Calculated properties

Q: What does CCSD(T)//ωB97X-D3(BJ) give for the reaction SiHBrI(g) + e⁻ → SiHI⁺(g) + Br⁻(g) + e⁻ (remark: not checked against measurements)?
A: The 0 K thermochemical limit for the reaction is 8.07 eV.

Q: What does ωB97M-V//ωB97X-D3(BJ) give for gaseous MoCpMe(CO) (name: carbonyl(cyclopentadienyl)(methyl)molybdenum) (remark: a ground state's spin is unsure)?
A: The change in cation energy upon geometry optimization from the neutral structure is -0.85 eV and the E(anion//anion) − E(anion//neutral) is -0.20 eV.

Q: What does HSE06 on r2SCAN geometries give for an O atom (bonded to 1 Ga and 2 Zn; 2.99 Å from the defect) at interstitial H (charge -1; as a hydroxyl; nearest metals Ga at 2.5 Å, Ga at 2.6 Å, Ga at 2.9 Å, Ga at 3.0 Å and Zn at 3.2 Å) in amorphous InGaZnO_x (In/Ga/Zn molar ratio 1/2/1) (remark: such values missed their lab check; a learned potential made the glass; metals trap two of the electrons, and in HSE06 such forms are almost never as stable as charge +1)?
A: The ¹⁷O quadrupole coupling constant (C_Q) is 5.75 MHz.

Q: What does HSE06 give for polar orthorhombic (Pca21) Hf0.5Zr0.5O2 with Dy on 12.5% of the cation sites and compensating vacancies on 3.12% of the O sites (stress-free, one quasi-random Hf14Zr14Dy4O62 cell) (remark: not checked against measurements)?
A: The unit-cell edge length a is 5.269 Å, the cell parameter b is 5.088 Å and the c-axis lattice parameter is 5.137 Å.